{"compound": "V/Mo(110) (single adatom)", "method": "RPBE", "remark": "the same calculation in r2SCAN+rVV10 missed its lab check on metal adatoms; functionals disagree on its spin", "ΔE_ads from the free atom (negative = exothermic) [eV]": -4.128}